Computed values

Q: What does r2SCAN+rVV10 give for BaBiPoTe2 [No. 129]?
A: The calculated band gap is 0.00 eV.

Q: What does r2SCAN give for BaHoMn2O6 [No. 123] (remark: 4f levels left out)?
A: The calculated band gap is 0.00 eV.

Task: estimate the r2SCAN+rVV10 result for Ba3Hg2O5 [No. 164].
Answer: calculated band gap 2.56 eV

Task: estimate the DD-r2SCANH with spin-orbit coupling result for Na2NiSe2 [No. 36].
Answer: calculated band gap 1.94 eV

Task: estimate the r2SCAN result for VMo10Rh [No. 71] (no spin).
Answer: calculated band gap 0.00 eV

Q: What does r2SCAN give for L10 FePd?
A: The calculated band gap is 0.00 eV.

Task: estimate the DD-RSH-CAM with spin-orbit coupling result for ZnIBr [No. 24].
Answer: calculated band gap 5.23 eV

Q: What does DD-r2SCANH with spin-orbit coupling give for RbCuBr2 [No. 84]?
A: The calculated band gap is 5.73 eV.

Measurements on Li2SrSnS4 (I-42m) find a band gap of 3.1 eV (tetragonal).
Q: What does r2SCAN+rVV10 give for Li2SrSnS4 [I-42m]?
A: The calculated band gap is 2.95 eV.

Task: estimate the GW (G0W0 from r2SCAN) result for KSnH3 [No. 160] (start: r²SCAN).
Answer: calculated band gap 4.50 eV

Task: estimate the HSE06 result for NaCu3Se2 [No. 12].
Answer: calculated band gap 0.70 eV

Q: What does HSE06 give for CsZnPO4 [No. 62]?
A: The calculated band gap is 6.09 eV.